The P–Mg complex (P_C–Mg_Si) in 4H-SiC [P63mc] (on the quasi-cubic site of C and the quasi-cubic site of Si, net spin 2 μB at charge +1 and 1 μB at charge 0) was studied in r²SCAN (remark: the spin is unsure; such energies were too low in their lab check), where its vertical emission energy for radiative electron capture at charge state +1 equals 2.21 eV and its vertical optical transition energy for hole ionization at q = +1 equals 0.40 eV.

Within DD-r²SCAN, the vacancy–Ca complex (V_Al–Ca_Al) in AlN (total spin moment of 2 μB in the +2 charge state and 1 μB in the +1 charge state) (remark: the same atoms are lower as another defect; such values missed their lab check) is found to have a vertical emission energy for radiative electron capture at charge state +2 of 4.55 eV, an E_abs for electron photoemission to the conduction band from q = +1 (vertical) of 6.22 eV, a vertical emission energy for radiative capture of a hole by the defect in charge state +1 of 0.42 eV and a vertical optical transition energy for hole ionization at q = +2 of 2.10 eV.

The F–Sn complex (F_i–Sn_Si) in Si (M_tot = 1 μ_B at q = 0, M_tot = 0 μ_B at q = -1, metastable state at q = 0) was studied in HISS (remark: one charge is never the lowest (negative U); such values missed their lab check), where its vertical emission energy for radiative electron capture at charge state 0 equals 0.76 eV, its E_abs for electron photoemission to the conduction band from q = -1 (vertical) equals 1.23 eV, its vertical emission energy for radiative capture of a hole by the defect in charge state -1 equals 0.20 eV and its vertical optical transition energy for hole ionization at q = 0 equals 0.66 eV.

The vacancy–C complex (V_O–C_Al) in alpha-Al2O3 [R-3c] (M_tot = 0 μ_B at q = +3, M_tot = 1 μ_B at q = +2, metastable state at q = +3) was studied in HISS (remark: one charge is never the lowest (negative U); such values missed their lab check), where its vertical emission energy for radiative electron capture at charge state +3 equals 3.03 eV, its E_abs for electron photoemission to the conduction band from q = +2 (vertical) equals 8.09 eV, its vertical emission energy for radiative capture of a hole by the defect in charge state +2 equals 1.36 eV and its vertical optical transition energy for hole ionization at q = +3 equals 6.42 eV.

Within HISS, O-site As in monoclinic ZrO2 (4-fold Zr-coordinated O site, mean distance 2.21 Å, total magnetic moment 0 μB for q = +5 and 1 μB for q = +4, metastable configuration for q = +5) (remark: it has rearranged away from the named sites; one charge is never the lowest (negative U); an unsure charge correction; such values missed their lab check) is found to have a vertical emission energy for radiative electron capture at charge state +5 of 0.86 eV and an E_abs for electron photoemission to the conduction band from q = +4 (vertical) of 5.71 eV.

A vacancy of In next to interstitial H in InGaZnO4 [P2/m] (with its cations ordered, on the In site with 6 O neighbours at a mean 2.19 Å, net spin 1 μB at charge -1 and 0 μB at charge -2) was studied in HISS (remark: such values missed their lab check), where its vertical emission energy for radiative electron capture at charge state -1 equals 0.82 eV, its E_abs for electron photoemission to the conduction band from q = -2 (vertical) equals 3.45 eV, its vertical emission energy for radiative capture of a hole by the defect in charge state -2 equals 0.59 eV and its vertical optical transition energy for hole ionization at q = -1 equals 3.22 eV.

O-site N in anatase (TiO2) (M_tot = 2 μ_B at q = +3, M_tot = 1 μ_B at q = +2, metastable state at q = +3) was studied in r²SCAN (remark: one charge is never the lowest (negative U); a lower electronic state was found; such energies were too low in their lab check), where its vertical emission energy for radiative electron capture at charge state +3 equals 0.53 eV.

Within HISS, the Li–Mg complex (Li_i–Mg_Si) in quartz (SiO2) [P3221] (total spin moment of 1 μB in the 0 charge state and 0 μB in the -1 charge state) (remark: such values missed their lab check) is found to have a vertical emission energy for radiative electron capture at charge state 0 of 4.66 eV, an E_abs for electron photoemission to the conduction band from q = -1 (vertical) of 7.72 eV, a vertical emission energy for radiative capture of a hole by the defect in charge state -1 of 1.25 eV and a vertical optical transition energy for hole ionization at q = 0 of 4.31 eV.

The La–C complex (La_Hf–C_O) in baddeleyite-type HfO2 (O sublattice position coordinated by 4 Hf atoms, mean separation 2.20 Å, total spin magnetization 1 μB (charge state 0), 0 μB (charge state -1)) was studied in DD-r²SCAN (remark: such values missed their lab check), where its vertical emission energy for radiative electron capture at charge state 0 equals 1.68 eV and its E_abs for electron photoemission to the conduction band from q = -1 (vertical) equals 4.02 eV.

Within HISS, a missing Hf atom in HfZrO4 [Pc] (total spin moment of 1 μB in the -3 charge state and 0 μB in the -4 charge state) (remark: one charge is never the lowest (negative U); such values missed their lab check) is found to have a vertical emission energy for radiative electron capture at charge state -3 of 2.33 eV and an E_abs for electron photoemission to the conduction band from q = -4 (vertical) of 5.90 eV.

A N interstitial in c-BN (total spin moment of 1 μB in the 0 charge state and 0 μB in the -1 charge state) was studied in DD-r²SCAN (remark: such values missed their lab check), where its vertical emission energy for radiative electron capture at charge state 0 equals 2.21 eV, its E_abs for electron photoemission to the conduction band from q = -1 (vertical) equals 3.60 eV, its vertical emission energy for radiative capture of a hole by the defect in charge state -1 equals 3.08 eV and its vertical optical transition energy for hole ionization at q = 0 equals 4.47 eV.

The Zn–Li complex (Zn_Ga–Li_Ga) in GaN (total spin moment of 2 μB in the +1 charge state and 1 μB in the 0 charge state) was studied in r²SCAN (remark: the spin is unsure; such energies were too low in their lab check), where its vertical emission energy for radiative electron capture at charge state +1 equals 1.43 eV and its vertical optical transition energy for hole ionization at q = +1 equals 0.94 eV.

A H interstitial in 2H-WS2 (total spin moment of 1 μB in the 0 charge state and 0 μB in the -1 charge state) was studied in DD-r²SCAN (remark: such values missed their lab check), where its vertical emission energy for radiative electron capture at charge state 0 equals 0.23 eV, its E_abs for electron photoemission to the conduction band from q = -1 (vertical) equals 0.45 eV, its vertical emission energy for radiative capture of a hole by the defect in charge state -1 equals 1.06 eV and its vertical optical transition energy for hole ionization at q = 0 equals 1.28 eV.

Within r²SCAN, Ga-site Rh in GaP (total spin moment of 1 μB in the +1 charge state and 0 μB in the 0 charge state) (remark: the spin is unsure; a lower electronic state was found; such energies were too low in their lab check) is found to have a vertical emission energy for radiative electron capture at charge state +1 of 1.20 eV, an E_abs for electron photoemission to the conduction band from q = 0 (vertical) of 1.67 eV, a vertical emission energy for radiative capture of a hole by the defect in charge state 0 of 0.18 eV and a vertical optical transition energy for hole ionization at q = +1 of 0.65 eV.

Within HSE, In-site Os in c-In2O3 (6-fold O-coordinated In site, mean distance 2.19 Å, total magnetic moment 2 μB for q = +3 and 3 μB for q = +2, metastable configuration for q = +2) (remark: such energies were too low in their lab check) is found to have a vertical emission energy for radiative electron capture at charge state +3 of 0.50 eV and an E_abs for electron photoemission to the conduction band from q = +2 (vertical) of 2.58 eV.

Within DD-r²SCAN, the H–vacancy complex (H_i–V_Ga) in GaAs (total spin moment of 2 μB in the 0 charge state and 1 μB in the -1 charge state) (remark: the spin is unsure; such values missed their lab check) is found to have a vertical emission energy for radiative electron capture at charge state 0 of 1.01 eV and a vertical optical transition energy for hole ionization at q = 0 of 0.34 eV.